Computed values

Within scalar-relativistic CCSD(T), the isolated neutral B–Sb diatomic system (lowest electronic state found, relative to the separate atoms) (remark: not checked against measurements) is found to have a two-body interaction energy at 0.4 Å separation of 1016.7 eV, a two-body interaction energy at 0.45 Å separation of 754.5 eV, a two-body interaction energy at 0.5 Å separation of 568.3 eV, a two-body interaction energy at 0.6 Å separation of 326.5 eV, a two-body interaction energy at 0.7 Å separation of 192.2 eV and a two-body interaction energy at 0.8 Å separation of 117.4 eV.

Within scalar-relativistic ωB97M-V, an isolated pair of neutral Rb and Pd atoms (lowest electronic state found, relative to the separate atoms) (remark: not checked against measurements) is found to have a two-body interaction energy at 0.3 Å separation of 10240.7 eV, a two-body interaction energy at 0.35 Å separation of 6934.8 eV, a two-body interaction energy at 0.4 Å separation of 4930.1 eV, a two-body interaction energy at 0.45 Å separation of 3470.7 eV, a two-body interaction energy at 0.5 Å separation of 2492.3 eV and a two-body interaction energy at 0.6 Å separation of 1397.6 eV.

Within scalar-relativistic PBE0, an isolated pair of neutral Cd and Au atoms (lowest electronic state found, relative to the separate atoms) (remark: not checked against measurements) is found to have a two-body interaction energy at 0.4 Å separation of 8348.5 eV, a two-body interaction energy at 0.45 Å separation of 5812.4 eV, a two-body interaction energy at 0.5 Å separation of 4177.4 eV, a two-body interaction energy at 0.6 Å separation of 2315.2 eV, a two-body interaction energy at 0.7 Å separation of 1333.3 eV and a two-body interaction energy at 0.8 Å separation of 787.2 eV.

the isolated neutral N–Sb diatomic system (lowest electronic state found, relative to the separate atoms) was studied in scalar-relativistic MP2 (remark: not checked against measurements), where its two-body interaction energy at 1.6 Å separation equals -2.657 eV and its two-body interaction energy at 1.8 Å separation equals -4.341 eV.

the isolated neutral N–S diatomic system (lowest electronic state found, relative to the separate atoms) was studied in scalar-relativistic CCSD(T) (remark: not checked against measurements), where its two-body interaction energy at 0.1 Å separation equals 8465.5 eV, its two-body interaction energy at 0.125 Å separation equals 5952.1 eV, its two-body interaction energy at 0.15 Å separation equals 4409.5 eV, its two-body interaction energy at 0.2 Å separation equals 2665.5 eV, its two-body interaction energy at 0.25 Å separation equals 1716.4 eV and its two-body interaction energy at 0.3 Å separation equals 1144.0 eV.

an isolated pair of neutral Se and Mo atoms (lowest electronic state found, relative to the separate atoms) was studied in scalar-relativistic MP2 (remark: not checked against measurements), where its two-body interaction energy at 1 Å separation equals 169.1 eV, its two-body interaction energy at 1.1 Å separation equals 108.6 eV, its two-body interaction energy at 1.3 Å separation equals 44.58 eV, its two-body interaction energy at 1.4 Å separation equals 27.45 eV, its two-body interaction energy at 1.5 Å separation equals 15.81 eV and its two-body interaction energy at 1.6 Å separation equals 8.277 eV.

the isolated neutral N–Si diatomic system (lowest electronic state found, relative to the separate atoms) was studied in scalar-relativistic Hartree-Fock (remark: not checked against measurements), where its two-body interaction energy at 0.4 Å separation equals 510.5 eV, its two-body interaction energy at 0.45 Å separation equals 369.6 eV, its two-body interaction energy at 0.5 Å separation equals 274.0 eV, its two-body interaction energy at 0.6 Å separation equals 161.4 eV, its two-body interaction energy at 0.7 Å separation equals 102.5 eV and its two-body interaction energy at 0.8 Å separation equals 67.65 eV.

Within scalar-relativistic MP2, the isolated neutral As–Sb diatomic system (lowest electronic state found, relative to the separate atoms) (remark: not checked against measurements) is found to have a two-body interaction energy at 1.4 Å separation of 32.00 eV, a two-body interaction energy at 1.5 Å separation of 19.86 eV, a two-body interaction energy at 1.6 Å separation of 11.57 eV, a two-body interaction energy at 1.8 Å separation of 2.170 eV, a two-body interaction energy at 2 Å separation of -1.784 eV and a two-body interaction energy at 2.2 Å separation of -3.074 eV.